| formula | case | method | remark | result |
|---|---|---|---|---|
| Si-site Mn at the (011) twin boundary in NiSi (MnP structure type) | 0.66 nm² per solute atom | DFT (PBEsol) | not checked against measurements | ΔW_sep per solute atom (Rice-Wang), solute at the most stable site of either fracture surface, negative for embrittlement -0.42 eV |
| O at the fcc Cu Σ5 (310)[001] symmetric tilt GB | 0.81 nm² per solute atom | r2SCAN meta-GGA | only its sign was checked against measurements | ΔW_sep per solute atom (Rice-Wang), solute at the most stable site of either fracture surface, negative for embrittlement -1.12 eV; W_sep(segregated) − W_sep(clean), solute at the lowest-energy site on either fracture surface -0.22 J m-2 |
| Si substituting for Al at the Σ5 (210)[001] symmetric tilt grain boundary in CsCl-type RuAl | one solute atom per 1.19 nm² | r2SCAN meta-GGA | not checked against measurements; the host has moments that may be an artifact | Rice-Wang change in work of separation per solute atom, solute left in its as-cleaved position (negative if embrittling) 0.60 eV; solute-induced change in work of separation, without solute migration to a more stable surface site 0.08 J m-2; ΔE_seg,surf vs substitutional site in bulk RuAl, as-cleaved solute position, negative if bound 0.21 eV |
| W at the Σ3 (112)[1-10] symmetric tilt grain boundary of bcc Mo | 0.73 nm² per solute atom | DFT (PBEsol) | only its sign in r2SCAN was checked against measurements | Rice-Wang change in work of separation per solute atom, solute left in its as-cleaved position (negative if embrittling) 0.30 eV |
| O at the Σ3 (111)[1-10] symmetric tilt grain boundary in fcc Rh | one solute atom per 0.75 nm² | r2SCAN meta-GGA | only its sign was checked against measurements; the host has moments that may be an artifact | ΔW_sep per solute atom (Rice-Wang), solute at the most stable site of either fracture surface, negative for embrittlement -3.19 eV; W_sep(segregated) − W_sep(clean), solute at the lowest-energy site on either fracture surface -0.68 J m-2 |
| S impurity at the Σ9 (114)[1-10] symmetric tilt grain boundary in face-centered cubic Ir | 1.25 nm² per solute atom | RPBE | only its sign in r2SCAN was checked against measurements; the parted cell's thin grains changed as it relaxed | Rice-Wang change in work of separation per solute atom, solute left in its as-cleaved position (negative if embrittling) -3.22 eV |
| interfacial H in the Al(111)/Ti-TiN(111) coincidence interface (Ti-terminated TiN) | area per solute 0.90 nm², supercell with 13:12 surface cells, rotation angle 16.1°, in-plane strains in TiN of -1.7% and -1.7% | DFT (PBEsol) | the same calculation in r2SCAN missed its lab check; an idealized interface, with no sites tried inside the TiN; the fracture surfaces are metastable; the conductor would break within itself first | Rice-Wang change in work of separation per solute atom, solute on the TiN fracture surface (negative if embrittling) -1.37 eV |
| S substituting for Al at the (112)[1-10] symmetric tilt grain boundary in θ-CuAl2 | one solute atom per 0.83 nm² | DFT (PBEsol) | not checked against measurements; the fracture surfaces are metastable | ΔW_sep per solute atom (Rice-Wang), solute at the most stable site of either fracture surface, negative for embrittlement -1.63 eV |
| Th solute at the Ir(111)∥BLG coincidence-lattice interface | 1 solute per 0.83 nm², 13:16 surface-cell coincidence, twist 13.9°, graphene strain -0.5% and -0.5% | rev-vdW-DF2 | the same calculation in r2SCAN missed its lab check; an idealized interface, with no sites tried inside the graphene | change in Griffith work of interfacial separation per solute atom (Rice-Wang, negative if embrittling), solute on the iridium fracture surface 0.38 eV |
| Zr impurity at the Σ7 (21-30)[0001] symmetric tilt grain boundary in hexagonal close-packed Ru | 0.61 nm² per solute atom | DFT (PBEsol) | only its sign in r2SCAN was checked against measurements; the host has moments that may be an artifact | Rice-Wang change in work of separation per solute atom, solute left in its as-cleaved position (negative if embrittling) 0.29 eV |
| sulfur at the coincidence-lattice interface between the (111) face of Ir and the (001) face of TiN | area per solute 1.02 nm², supercell with 16:11 surface cells, rotation angle 4.3°, in-plane strains in TiN of 3.6% and 0.3% | DFT (PBEsol) | the same calculation in r2SCAN missed its lab check; an idealized interface, with no sites tried inside the TiN | Rice-Wang change in work of separation per solute atom, solute on the TiN fracture surface (negative if embrittling) -1.13 eV |
| Co substituting for Ni at the Σ3 (111)[1-10] symmetric tilt grain boundary in NiAl with the CsCl structure | 0.57 nm² per solute atom | RPBE | not checked against measurements | ΔW_sep per solute atom (Rice-Wang), solute at the most stable site of either fracture surface, negative for embrittlement -0.03 eV |
| substitutional Ti on the Si site at the Si-terminated CoSi2(111)/Ta-terminated WC-type TaN(0001) coincidence interface | area per solute 0.86 nm², supercell with 7:12 surface cells, rotation angle 10.9°, in-plane strains in TaN of -2.2% and -2.2% | r2SCAN meta-GGA | this method missed its lab check; an idealized interface, with no sites tried inside the TaN; the conductor would break within itself first | Rice-Wang change in work of separation per solute atom, solute on the TaN fracture surface (negative if embrittling) 2.58 eV; W_sep(segregated) − W_sep(clean) per unit area, solute on the TaN fracture surface 0.48 J m-2 |
| Cu at the coincidence-lattice interface of Ru(0001) on Ti(0001) | A = 1.01 nm² per solute, coincidence lattice of 16:13 surface meshes, azimuthal rotation 13.9°, Ti strained by 2.2% and 2.2% | r2SCAN meta-GGA | this method missed its lab check; an idealized interface, with no sites tried inside the Ti; the conductor would break within itself first | change in Griffith work of interfacial separation per solute atom (Rice-Wang, negative if embrittling), solute on the ruthenium fracture surface -0.29 eV; change in the Griffith work of interfacial separation due to the solute (solute on the Ru fracture surface) -0.05 J m-2 |
| Al on the Ti site at the (011) twin boundary in C54 TiSi2 | one solute atom per 1.13 nm², Miller indices for the setting with short a, intermediate b and long c | r2SCAN meta-GGA | not checked against measurements; the fracture surfaces are metastable | ΔW_sep per solute atom (Rice-Wang), solute at the most stable site of either fracture surface, negative for embrittlement -1.95 eV; W_sep(segregated) − W_sep(clean), solute at the lowest-energy site on either fracture surface -0.28 J m-2; ΔE_seg,surf vs substitutional site in bulk TiSi2, most stable site on either fracture surface, negative if bound -2.47 eV |
| Sn at the coincidence interface of Cu(111) with N-terminated TiN(111) | one solute atom per 0.66 nm², matched at 4:3 surface cells, rotated by 30°, TiN strained by -2.4% and -2.4% | RPBE | the same calculation in r2SCAN missed its lab check; an idealized interface, with no sites tried inside the TiN | change in Griffith work of interfacial separation per solute atom (Rice-Wang, negative if embrittling), solute on the copper fracture surface -1.20 eV |